DFT results

amorphous Al2O3 with 7.2 F/nm², reaction AlBr* + 2 F* → Al vacancy + AlF2Br(g) at a top Al atom (originally bonded to 2 O and 2 F), cell area 1.11 nm² / RPBE//r²SCAN+rVV10 (remark: not checked against measurements; one patch of a glass that a learned potential made; the surface is metastable, as it has a lower form) / desorption energy of the etch product 1.62 eV